{"compound": "clean (110) surface of tungsten", "system": "N atom (bonded to 2 C and Zr) of intact adsorbed Zr(NMe2)4, coverage 0.88 per nm²", "method": "r2SCAN ΔSCF on r2SCAN+rVV10 geometries", "remark": "not checked against measurements; at best metastable, as a reacted form is lower", "initial-state part of the N 1s shift (relative to N bonded to 2 C and Zr in gaseous Zr(NMe2)4, after adding the adsorbate-free surface's work function) [eV]": 1.82}